Computed values

[r2SCAN+rVV10//rev-vdW-DF2] SiCl₄(a) → SiCl₃(a) + Cl(a) on Si-terminated t-MoSi₂(112) predosed to a coverage of 14.5 F atoms/nm², 1.24 nm² surface supercell (remark: the same calculation in rev-vdW-DF2 missed its lab check on clean surfaces' barriers; the layer has a lower arrangement that the search missed; the saddle has no imaginary mode on a rigid slab; the surface itself rearranges; may include a further rebuilding of the surface; the saddle is mainly another motion than the bond's breaking): transition-state energy relative to the gas-phase reactant = 2.86 eV, change in transition-state energy from the clean surface, with both energies relative to the gas = 2.33 eV
[RPBE//rev-vdW-DF2] reaction Rh(acac)(CO)2* → Rh(acac)(CO)* + CO* on Rh(111) precovered with 7.6 CO per nm², 1.57 nm² cell, acac: acetylacetonate: transition-state energy relative to the gas-phase reactant = 0.70 eV, change in transition-state energy from the clean surface, with both energies relative to the gas = 1.14 eV
[RPBE//rev-vdW-DF2] N₂H₄(ads) → 2 NH₂(ads) on Mo(321) with 10.8 preadsorbed F atoms per nm², 1.11 nm² surface supercell (remark: any barrier to entering the layer is left out): transition-state energy relative to the gas-phase reactant = 0.40 eV
[r2SCAN+rVV10//rev-vdW-DF2] surface reaction C₂H₂* → CHC* + H* on CsCl-type RuSi (110), Ru/Si-terminated, carrying 14.4 Si per nm² beforehand, 0.97 nm² surface supercell (remark: the same calculation in rev-vdW-DF2 missed its lab check on clean surfaces' barriers; the barrier may be too high, as the path starts above the reactants' lowest state; the surface itself rearranges; the barrier may be too low, as DFT didn't follow the whole path): transition-state energy relative to the gas-phase reactant = -0.67 eV, change in transition-state energy from the clean surface, with both energies relative to the gas = 0.10 eV
[r2SCAN+rVV10//rev-vdW-DF2] reaction Ir(MeCp)(chd)* → Ir(chd)* + (MeCp)* on Ir(111) precovered with 7.4 O per nm², 1.61 nm² cell, chd: 1,3-cyclohexadiene (remark: the same calculation in rev-vdW-DF2 missed its lab check on clean surfaces' barriers; the path may rise further; any barrier to entering the layer is left out; only an estimate, as no saddle converged): transition-state energy relative to the gas-phase reactant = -0.39 eV
[RPBE//rev-vdW-DF2] the reaction HCHO* → HCO* + H* on Ru(0001) precovered with 1.3 dmbd per nm², 1.59 nm² cell, dmbd: 2,3-dimethylbutadiene (remark: any barrier to entering the layer is left out): transition-state energy relative to the gas-phase reactant = -0.38 eV
[r2SCAN+rVV10//rev-vdW-DF2] the reaction H2* → 2 H* on Al-terminated Al3Ta(110) precovered with 10.0 C per nm², 1.4 nm² cell (remark: the same calculation in rev-vdW-DF2 missed its lab check on clean surfaces' barriers; the surface itself rearranges; counts from the reactant's rearranged layer; may include a further rebuilding of the surface; a lower path may have been missed): transition-state energy relative to the gas-phase reactant = 0.28 eV
[r2SCAN+rVV10//rev-vdW-DF2] reaction H₂* → 2 H* on Cl-precovered (8.0 nm⁻²), Si-terminated tetragonal WSi₂(112), 1.24 nm² surface supercell (remark: the same calculation in rev-vdW-DF2 missed its lab check on clean surfaces' barriers; the layer has a lower arrangement that the search missed; the surface itself rearranges; may include a further rebuilding of the surface; the saddle is mainly another motion than the bond's breaking): transition-state energy relative to the gas-phase reactant = 0.52 eV
[RPBE//rev-vdW-DF2] the reaction Si3H8* → SiH3SiH2SiH2* + H* on Si-terminated Mo3Si(110) precovered with 8.9 Cl per nm², 1.35 nm² cell (remark: the barrier may be too high, as the path starts above the reactants' lowest state; the saddle has no imaginary mode on a rigid slab; the layer rearranges into a higher form than its reference, and a lower one may exist; the barrier may be too low, as DFT didn't follow the whole path): transition-state energy relative to the gas-phase reactant = 2.77 eV
[RPBE//rev-vdW-DF2] the reaction SiHCl3* → SiCl3* + H* on Si-terminated IrSi(011) (axes b < a < c) precovered with 7.6 Cl per nm², 1.57 nm² cell (remark: the layer rearranges into a higher form than its reference, and a lower one may exist): transition-state energy relative to the gas-phase reactant = 2.97 eV, change in transition-state energy from the clean surface, with both energies relative to the gas = 2.57 eV
[RPBE//rev-vdW-DF2] H* elimination from adsorbed Ni(iPr-amd)2 to give Ni(CH₃CH(CH₃)NC(CH₃)NC(CH₃)CH₃)(iPr-amd)* on Al/Ni-terminated NiAl(110) precovered with 7.3 CH₃/nm², 1.64 nm² cell, iPr-amd: N,N'-diisopropylacetamidinate: transition-state energy relative to the gas-phase reactant = 2.64 eV
[r2SCAN+rVV10//rev-vdW-DF2] the reaction Ru(EtCp)2* → Ru(cyclo[C(CHCH3)CHCHCHCH])(EtCp)* + H* on Al-terminated RuAl(100) precovered with 13.6 H per nm², 1.61 nm² cell (remark: the same calculation in rev-vdW-DF2 missed its lab check on clean surfaces' barriers; any barrier to entering the layer is left out): transition-state energy relative to the gas-phase reactant = -0.18 eV
[RPBE//rev-vdW-DF2] AlH(CH₃)₂* → AlH(CH₃)* + CH₃* on Al/Sc-terminated Al₃Sc(111) with 10.3 Sc/nm² preadsorbed, 1.16 nm² surface supercell (remark: the program warned about an electronic state; further bonds break past the saddle): transition-state energy relative to the gas-phase reactant = -1.58 eV
[RPBE//rev-vdW-DF2] surface reaction SiH₃N(CH₃)₂* → N(CH₃)₂* + SiH₃* over Si-terminated C54-phase TiSi₂(111) pre-covered by 10.3 Cl atoms per square nanometre, 1.36 nm² surface supercell (remark: the layer has a lower arrangement that the search missed; the barrier may be too high, as the path starts above the reactants' lowest state; the surface itself rearranges; counts from the reactant's rearranged layer; the top may be too high, as its layer is in a higher form than the reactant's; may include a further rebuilding of the surface; DFT didn't follow the whole path): transition-state energy relative to the gas-phase reactant = 3.90 eV
[rev-vdW-DF2] reaction NiCp2* → Ni(Cp)* + (Cp)* on Ni/Si-terminated NiSi(111) precovered with 3.9 I per nm², 1.54 nm² surface supercell (remark: this method missed its lab check on clean surfaces' barriers; the layer rearranges into a higher form than its reference, and a lower one may exist; any barrier to entering the layer is left out; DFT didn't follow the whole path): transition-state energy relative to the gas-phase reactant = -0.25 eV
[RPBE//rev-vdW-DF2] reaction Si2Cl6* → 2 SiCl3* on Si-terminated CoSi2(111) precovered with 3.4 (Cp) per nm², 1.49 nm² surface supercell (remark: the layer rearranges into a higher form than its reference, and a lower one may exist; the search may have missed a lower arrangement of the layer; the barrier may be too low, as DFT didn't follow the whole path; DFT didn't follow the whole path): transition-state energy relative to the gas-phase reactant = 5.42 eV
[rev-vdW-DF2] reaction AlH3(N(CH3)3)* → AlH2(N(CH3)3)* + H* on Al/Ir-terminated IrAl(110) precovered with 6.8 Cl per nm², 1.02 nm² surface supercell (remark: this method missed its lab check on clean surfaces' barriers; the saddle has no imaginary mode on a rigid slab; any barrier to entering the layer is left out): transition-state energy relative to the gas-phase reactant = -3.17 eV
[r2SCAN+rVV10//rev-vdW-DF2] the reaction Si3H8* → SiH3SiH2* + SiH3* on Si-terminated PtSi(011) (axes b < a < c) precovered with 4.4 PF3 per nm², 1.58 nm² cell (remark: the same calculation in rev-vdW-DF2 missed its lab check on clean surfaces' barriers; the layer has a lower arrangement that the search missed; the layer rearranges into a lower form than its reference; the search may have missed a lower arrangement of the layer; only an estimate, as no saddle converged): transition-state energy relative to the gas-phase reactant = -0.84 eV, change in transition-state energy from the clean surface, with both energies relative to the gas = -0.86 eV